Calculated properties

r2SCAN predicts that Sc2Co3Ge(0001) (No. 194) has a work function of 3.4 eV.